Simulation summary

trigonal Fr2HfCl6 (francium hafnium chloride) (P-3m1, no. 164) by DFT-PBEsol -> me* 1.96 m_e
Cd2ZnS2Se (Imm2) by DFT (r2SCAN) -> me* 0.14 m_e
rhombohedral Au1 I1 Ni2 O6 (R3, no. 146) by DFT-PBEsol -> calculated band gap 0.0 eV
Pt3Si (C2/m), -0.75% biaxial strain in the (001) plane by DFT-PBEsol -> V/N 15 Å^3/atom
tetragonal At2 Mg1 (I-42d, no. 122) by HISS -> me* 0.24 m_e
monoclinic CuCdAlSe3 (copper cadmium aluminum selenide) (Cm, no. 8) by SevenNet-l3i5 (machine-learned potential) -> V/N 25 Å^3/atom
tetragonal Zr2Rh intermetallic (I4/mmm, no. 139) by SevenNet-0 (machine-learned potential) -> V/N 20 Å^3/atom
tetragonal KNa2AgO2 (potassium sodium silver oxide) (I4/mmm, no. 139) by DFT-PBEsol -> lowest optical phonon frequency at Γ (imaginary shown as negative) 114.2 cm⁻¹